Computed values

At the r2SCAN, against HSE06's band edges level, a rubidium-on-cadmium substitution in MgCdSi2As4 [No. 82] shows a donor ionization energy of 1.35 eV, an acceptor level above the VBM of 0.64 eV, an energy separation between the deepest defect level and the nearest band edge of 0.64 eV, a defect emission peak energy of 0.99 eV and a classical carrier capture barrier ΔE_b of 0.96 eV.

At the r2SCAN+rVV10 level, BiScO4 [No. 65] shows a CBM effective mass of 0.27 m_0.